DFT results

Q: What does PBEsol on HSE06 geometries give for substitutional tellurium on the oxygen site in monoclinic ZrO<sub>2</sub> (P2<sub>1</sub>/c) (charge -1, spin 1/2, on the O site with 3 Zr at a mean 2.09 Å, about C1 symmetry, nucleus: Zr with 7 O at 2.04 to 2.30 Å, 3.07 Å from the atom with the most spin)?
A: The net spin on the atom (in its Voronoi cell) is 0.162 electrons.

Q: What does PBEsol on HSE06 geometries give for a defect pair of a carbon antisite on the silicon site and substitutional nitrogen on the carbon site in 4H-SiC (4H polytype, charge 0, spin 1/2, on the hexagonal site of C and the quasi-cubic site of Si, about Cs symmetry, nucleus: Si with 4 C at 1.88 to 1.94 Å, 3.05 Å from the atom with the most spin, mean of 2 alike)?
A: The net spin on the atom (in its Voronoi cell) is 0.017 electrons.

Q: What does PBEsol on HSE06 geometries give for substitutional cobalt on the silicon site in zinc-blende Si<sub>0.5</sub>Ge<sub>0.5</sub> (an ordered alloy, charge 0, spin 1/2, about C3v symmetry, nucleus: Ge with 3 Si at 2.39 to 2.41 Å and 1 Co at 2.40 Å, 2.4 Å from the atom with the most spin, mean of 3 alike) (remark: another electronic state than HSE06's; may be spin-contaminated)?
A: The net spin on the atom (in its Voronoi cell) is -0.006 electrons.

Task: estimate the PBEsol on HSE06 geometries result for a defect pair of a substitutional sulfur impurity and a substitutional tellurium impurity in diamond cubic Si (charge +1, spin 1/2, about Cs symmetry, nucleus: Si with 4 Si at 2.35 to 2.37 Å, 3.75 Å from the atom with the most spin, mean of 2 alike) (remark: probably depends on the cell's size; sensitive to the k-mesh).
Answer: net spin on the atom (in its Voronoi cell) 0.012 electrons

Task: estimate the r2SCAN on HSE06 geometries result for Ti on Hf's site next to Zr on Hf's site in HfO2 (Pca21) (charge -2, spin 1, about C1 symmetry, nucleus: Hf with 7 O at 2.06 to 2.22 Å, 3.45 Å from the atom with the most spin) (remark: the electron may be partly the host's own).
Answer: net spin on the atom (in its Voronoi cell) 0.012 electrons

Task: estimate the PBEsol on HSE06 geometries result for a defect pair of substitutional gallium on the hafnium site and substitutional lanthanum on the hafnium site in ordered Hf<sub>0.5</sub>Zr<sub>0.5</sub>O<sub>2</sub> (Pc) (polar orthorhombic phase, Hf and Zr in alternate (001) planes, charge -1, spin 1/2, about C1 symmetry, nucleus: Hf with 7 O at 2.07 to 2.19 Å, 2.13 Å from the atom with the most spin) (remark: this charge is never the stable one).
Answer: net spin on the atom (in its Voronoi cell) -0.006 electrons

Q: What does DD-PBE0 on HSE06 geometries give for Y on Ge's site in diamond-cubic Ge (Fd-3m) (at the measured lattice, charge 0, spin 1/2, about C3v symmetry, nucleus: Ge with 3 Ge at 2.41 to 2.61 Å and 1 Y at 2.69 Å, 3.51 Å from the atom with the most spin, mean of 3 alike) (remark: this charge is never the stable one; probably depends on the cell's size; sensitive to the k-mesh)?
A: The net spin on the atom (in its Voronoi cell) is 0.051 electrons.

Task: estimate the r2SCAN on HSE06 geometries result for N on P's site next to O on P's site in zinc-blende GaP (F-43m) (charge 0, spin 1/2, about Cs symmetry, nucleus: P with 4 Ga at 2.36 Å, 6.02 Å from the atom with the most spin, mean of 2 alike).
Answer: net spin on the atom (in its Voronoi cell) 0.016 electrons

Task: estimate the HSE06 result for O on As's site next to Si on Ga's site in zinc-blende GaAs (F-43m) (charge -1, spin 1/2, about Cs symmetry, nucleus: Ga with 4 As at 2.44 to 2.46 Å, 4.37 Å from the atom with the most spin, mean of 2 alike) (remark: this charge is never the stable one).
Answer: net spin on the atom (in its Voronoi cell) 0.013 electrons, net s spin on the atom (in its PAW sphere) 0.005 electrons, net p spin on the atom (in its PAW sphere) 0.004 electrons and net d spin on the atom (in its PAW sphere) 0.002 electrons

Task: estimate the r2SCAN on HSE06 geometries result for substitutional molybdenum on the tin site in rutile SnO<sub>2</sub> (P4<sub>2</sub>/mnm) (charge 0, spin 1, about C2h symmetry, nucleus: Sn with 6 O at 2.06 to 2.08 Å, 3.2 Å from the atom with the most spin, mean of 2 alike).
Answer: net spin on the atom (in its Voronoi cell) 0.016 electrons

Q: What does DD-PBE0 on HSE06 geometries give for a defect pair of substitutional calcium on the yttrium site and substitutional hafnium on the yttrium site in cubic Y<sub>2</sub>O<sub>3</sub> (charge -1, spin 1/2, on the Y site with 6 O at a mean 2.28 Å and the Y site with 6 O at a mean 2.28 Å, about C1 symmetry, nucleus: Y with 6 O at 2.27 to 2.35 Å, with the most spin)?
A: The net spin on the atom (in its Voronoi cell) is 0.174 electrons.

Task: estimate the PBEsol on HSE06 geometries result for a defect pair of substitutional gallium on the silicon site and substitutional sulfur on the oxygen site in alpha-quartz SiO<sub>2</sub> (charge 0, spin 1/2, about C1 symmetry, nucleus: Si with 3 O at 1.59 to 1.60 Å and 1 S at 2.12 Å, 2.12 Å from the atom with the most spin).
Answer: net spin on the atom (in its Voronoi cell) 0.007 electrons

Task: estimate the r2SCAN on HSE06 geometries result for a defect pair of substitutional hafnium on the aluminum site and an aluminum vacancy defect in wurtzite AlN (charge +1, spin 3/2, about Cs symmetry, nucleus: Hf with 4 N at 1.96 to 2.07 Å, part of the defect, 4.47 Å from the atom with the most spin) (remark: the ground state is unsure).
Answer: net spin on the atom (in its Voronoi cell) -0.004 electrons